Computed values

[r2SCAN meta-GGA] AlHg2AgS4 (I-42m) (remark: signs depend on the cell's orientation): electronic part of the linear electro-optic coefficient r41 = 3.18 pm/V, electronic part of the linear electro-optic coefficient r63 = 3.11 pm/V
[r2SCAN meta-GGA] BeZnSe2 (Pmn21) (remark: signs depend on the cell's orientation): electronic part of the linear electro-optic coefficient r42 = -1.24 pm/V, electronic part of the linear electro-optic coefficient r23 = -1.21 pm/V, electronic part of the linear electro-optic coefficient r13 = 1.15 pm/V, electronic part of the linear electro-optic coefficient r51 = 1.14 pm/V, electronic part of the linear electro-optic coefficient r33 = -0.01 pm/V
[r²SCAN and r²SCAN+rVV10] titanium oxydifluoride (C2221) (remark: signs depend on the cell's orientation): electronic part of the linear electro-optic coefficient r52 = 0.08 pm/V, electronic part of the linear electro-optic coefficient r41 = 0.09 pm/V, electronic part of the linear electro-optic coefficient r63 = 0.11 pm/V
[r²SCAN and r²SCAN+rVV10] SnSr3Se4 (Pmm2) (remark: signs depend on the cell's orientation): electronic part of the linear electro-optic coefficient r51 = 18.2 pm/V, electronic part of the linear electro-optic coefficient r13 = 16.4 pm/V, electronic part of the linear electro-optic coefficient r33 = 4.16 pm/V, electronic part of the linear electro-optic coefficient r42 = 0.42 pm/V, electronic part of the linear electro-optic coefficient r23 = 0.53 pm/V
[r²SCAN and r²SCAN+rVV10] LiClO4·3H2O (P63mc) (remark: signs depend on the cell's orientation): electronic part of the linear electro-optic coefficient r33 = 0.29 pm/V, electronic part of the linear electro-optic coefficient r13 = -0.22 pm/V, electronic part of the linear electro-optic coefficient r51 = -0.23 pm/V
[r2SCAN meta-GGA] dilithium peroxide (P-6m2) (remark: signs depend on the cell's orientation): electronic part of the linear electro-optic coefficient r22 = 0.92 pm/V
[r²SCAN and r²SCAN+rVV10] Mg5TeSe4 (I-4m2) (remark: signs depend on the cell's orientation): electronic part of the linear electro-optic coefficient r13 = 0.90 pm/V, electronic part of the linear electro-optic coefficient r51 = 0.90 pm/V